r2SCAN gives a Zn atom (with a share of the trapped electrons; neighbours O at 1.89 and 1.95 Å; nearest metal Zn at 2.56 Å; 1.77 Å from the defect) at an O vacancy holding one H (charge -1; as H on metal; the missing O was bonded to 1 In and 2 Zn; nearest metals In at 1.7 Å, Zn at 1.8 Å, Zn at 1.9 Å, Zn at 2.5 Å and Zn at 3.2 Å) in amorphous InGaZnO4 with a low mass density of 5.24 g cm⁻³ (remark: a learned potential made the glass; metals trap two of the electrons, and in HSE06 such forms are almost never as stable as charge +1) a gain of s electrons in the atom's sphere (relative to the same atom without the defect) of 0.08.